First-principles data

Calculations on Co substituting for Ti at the (101) twin boundary in C54 TiSi2 (2.49 solute atoms per nm², with a the shortest axis and c the longest) with r2SCAN meta-GGA yield a nearest-neighbor Co-Si distance (shortest) of 2.37 Å, a Bader partial charge on the Co solute of -0.24 e and an increase in normal expansion over the pure, solute-free grain boundary of -0.05 Å.